First-principles data

| Compound | Symmetry | System | Theory | Remark | Result |
|---|---|---|---|---|---|
| MoHf2Si6 | C222 | - | hybrid DFT (HSE06) | doubtful: it includes the strain energy of another functional's geometry | formation energy from the elements -0.49 eV atom⁻¹ |
| VAg3S3Se | R3m | - | r2SCAN+SOC | - | formation energy from the elements -0.47 eV atom⁻¹ |
| PtHfO4 | I4_1md | - | hybrid DFT (HSE06) | - | D_calc 10.35 g/cc; nearest-neighbor distance averaged over all atoms 2.001 Å; lattice parameter along the a axis 6.660 Å; lattice constant c 6.329 Å; average Hf-site bond length (6 nearest neighbors) 2.067 Å |
| SnAuNi | I4/mmm | +1.5% axial strain in the [100] direction | DFT (LDA) | - | atomic volume 16.7 Å3/atom |
| Cd2Sn2P3Sb | C2 | - | DFT (PBEsol) | - | atomic volume 27.1 Å3/atom |
| NiCo3Nb2Si4 | C222 | - | DFT (PBEsol) | - | atomic volume 12.5 Å3/atom |
| Cd2SiO4 | I-42d | - | DFT (PBEsol) | - | formation energy from the elements -1.87 eV atom⁻¹ |
| body-centered cubic Li | - | +1.2% axial strain in the [001] direction | DFT (r2SCAN) | - | basal-plane ρλ 9.644 10⁻¹⁶ Ω m²; ρ × λ parallel to the c axis 9.643 10⁻¹⁶ Ω m²; strain energy per atom -0.067 meV/atom; applied uniaxial stress (σ > 0 for tension) -0.044 GPa |
| InB4NAs4 | R3m | +1.2% biaxial strain in the (10-10) plane | DFT (r2SCAN) | - | atomic volume 14.5 Å3/atom |
| K2SICl3Br2 | Fmm2 | - | DFT (PBEsol) | doubtful | harmonic mean of the directional hole effective masses 0.945 mₑ |
| MgSiAs2 | Pna2_1 | - | r2SCAN-L | - | conduction-band effective mass 0.42 mₑ |
| Bi2Ca3Ba3SbH3 | R32 | under an applied pressure of 2 GPa | hybrid DFT (HSE06) | - | change in cell volume -5.522 % |
| PtTiNb2S8 | P3m1 | +1.2% biaxial strain in the (0001) plane | DFT (LDA) | - | calculated energy gap 0.00 eV |
| PdRuHf2 | Fm-3m | - | optB88-vdW | - | atomic volume 17.7 Å3/atom |
| Na3Rb2CsP2 | R-3m | - | hybrid DFT (HSE06) | - | calculated energy gap 0.81 eV |
| InLa2Te | P4/mmm | - | PET-OMat-S (machine-learned potential) | - | softest optical mode frequency at q = 0 (negative if unstable) 43.18 cm⁻¹ |
| CaMg5As4 | P-3m1 | -4.5% biaxial strain in the (10-10) plane | HSE12 | - | atomic volume 21.0 Å3/atom |
| AlGa2ScN4 | P2/m | - | PET-OMAD-S (machine-learned potential) | - | atomic volume 9.6 Å3/atom |
| HfGe3Si2N8 | R3m | - | PET-OMat-S (machine-learned potential) | - | Voigt–Reuss–Hill shear modulus 110.7 GPa; Hill Young's modulus EH 285.9 GPa; single-crystal elastic constant C11 412.3 GPa; single-crystal elastic constant C12 152.6 GPa; single-crystal elastic constant C13 119.2 GPa; single-crystal elastic constant C33 448.2 GPa |
| Ca2SrBaP2O | I4mm | -1% axial strain in the [001] direction | HISS | without LO-TO splitting | highest Γ-point phonon frequency 395 cm⁻¹ |
| Al7Ti | Fm-3m | - | EAM (force field) | - | Voigt–Reuss–Hill shear modulus 22.72 GPa; Hill Young's modulus EH 60.88 GPa; single-crystal elastic constant C11 87.57 GPa; single-crystal elastic constant C12 51.37 GPa; single-crystal elastic constant C44 26.44 GPa; νH 0.340 |
| Au3Ni | P4/mmm | biaxially strained by -3% in the (001) plane | DFT (PBEsol) | - | softest optical mode frequency at q = 0 (negative if unstable) 62.15 cm⁻¹ |
| Ag2RhIrCa4N2 | I4/mmm | - | MACE-MPA-0 (machine-learned potential) | - | transverse sound velocity vt of the polycrystalline aggregate 2.405 km/s; ΘD (elastic) 296.9 K |
| Pb4SnSe2Te3 | R3m | - | DFT (PBEsol) | - | lattice parameter along the a axis 4.437 Å; lattice constant c 54.32 Å; D_calc 8.007 g/cc; nearest-neighbor distance averaged over all atoms 3.112 Å |